bare Ru(0001), reaction Si(nPr)Cl3 → SiC3H7Cl* + Cl* + Cl* (in which further bonds part too; Si(nPr)Cl3 = trichloro(propyl)silane), 1.01 nm² cell by rev-vdW-DF2//r2SCAN+rVV10 (remark: not checked against measurements; other bonds change too) -> energy change from isolated reactants to adsorbed products, surface annealed -3.61 eV
conversion of the ring species cyclo[CCHCHCHCH]* to cyclo[CCCHCHCH]* with release of H* onto Mo(111) by rev-vdW-DF2 (remark: not checked against measurements) -> reaction energy for separately adsorbed reactants and products -0.74 eV